First-principles data

bare Si(100), with buckled dimers (p(2×2)), surface Si atom (bonded to 3 Si, and to Si of the adsorbate; 0.4 Å below the adsorbate-free surface's top heavy atom) beside reacted SiI4 (split into I2Si (on Si) and 2 × I (on Si)), coverage 0.85 per nm²; r2SCAN+rVV10 (remark: other products may be lower); shortest bond length Si-Si: 2.34 Å; longest bond length Si-Si: 2.39 Å; bond length Si-Si (to the adsorbate): 2.44 Å